DFT results

1. ordered GeS0.5Se1.5 in C2, [001] axis strained uniaxially by +0.8%: r2SCAN meta-GGA total energy per atom referenced to zero strain 0.124 meV per atom, longitudinal stress in uniaxial tension (+) or compression (−) 0.188 GPa
2. ordered In0.75Al0.25N in C2/m, +2% uniaxial deformation along [010], cell otherwise fixed: GFN1-xTB (tight binding) total energy per atom referenced to zero strain 3.459 meV per atom, longitudinal stress in uniaxial tension (+) or compression (−) 4.007 GPa
3. In2NP in R3m, +2% biaxial strain in the (0001) plane: WC total energy per atom referenced to zero strain 7.743 meV per atom, ⟨σ∥⟩ (tension positive) 2.923 GPa
4. ErPbZn in F-43m, biaxially strained by +3% in the (001) plane: SevenNet-l3i5 (machine-learned potential) (remark: not the ground state) total energy per atom referenced to zero strain 13.80 meV per atom, ⟨σ∥⟩ (tension positive) 2.821 GPa
5. Al2NP in P3m1, biaxially strained by +2% in the (0001) plane: r2SCAN meta-GGA total energy per atom referenced to zero strain 8.869 meV per atom, ⟨σ∥⟩ (tension positive) 4.720 GPa
6. Pt2Si in P-62m, [1-100] axis strained uniaxially by -3%: MACE-MPA-0 (machine-learned potential) total energy per atom referenced to zero strain -0.279 meV per atom, longitudinal stress in uniaxial tension (+) or compression (−) -0.151 GPa
7. N5Sc3Y2 in C2/m, shear strain of +1.2% between the [001] and [010] directions: PET-OMat-S (machine-learned potential) total energy per atom referenced to zero strain 0.727 meV per atom, shear stress 1.518 GPa
8. CaGa2S4 in Cccm, +1.5% uniaxial deformation along [100], cell otherwise fixed: DFT (PBEsol) total energy per atom referenced to zero strain 1.760 meV per atom, longitudinal stress in uniaxial tension (+) or compression (−) 1.944 GPa
9. α-GeTe in R3m, biaxially strained by +1.5% in the (0001) plane: MACE-MPA-0 (machine-learned potential) total energy per atom referenced to zero strain 2.728 meV per atom, ⟨σ∥⟩ (tension positive) 1.022 GPa
10. CuAu-ordered Ga0.5Al0.5As in P-4m2, biaxially strained by +2% in the (001) plane: DFT (PBEsol) total energy per atom referenced to zero strain 5.982 meV per atom, ⟨σ∥⟩ (tension positive) 2.061 GPa
11. Cu2ZnSnS4 in I-4, -2.4% biaxial strain in the (001) plane: r2SCAN meta-GGA total energy per atom referenced to zero strain 6.685 meV per atom, ⟨σ∥⟩ (tension positive) -2.218 GPa
12. C4CdN4S4Zn in I-4, biaxially strained by +2.4% in the (001) plane: DFT (PBEsol) total energy per atom referenced to zero strain 1.164 meV per atom, ⟨σ∥⟩ (tension positive) 0.388 GPa
13. 27R-CSi in R3m, +4.5% uniaxial deformation along [0001], cell otherwise fixed: MEAM (force field) total energy per atom referenced to zero strain 32.34 meV per atom, longitudinal stress in uniaxial tension (+) or compression (−) 20.80 GPa
14. KLaO6Ti2 in I-42m, +2% uniaxial deformation along [001], cell otherwise fixed: PBEsol+U total energy per atom referenced to zero strain 4.693 meV per atom, longitudinal stress in uniaxial tension (+) or compression (−) 6.094 GPa
15. ordered Cs0.5K0.5Cl in R-3m, biaxially strained by +1% in the (0001) plane: SevenNet-0+D3(BJ) (machine-learned potential) total energy per atom referenced to zero strain 0.487 meV per atom, ⟨σ∥⟩ (tension positive) 0.209 GPa
16. AlAs3Ga3Sb in P3m1, +2.4% (10-10) biaxial strain, out-of-plane dimension fixed: PET-OMat-S (machine-learned potential) total energy per atom referenced to zero strain 11.69 meV per atom, ⟨σ∥⟩ (tension positive) 2.905 GPa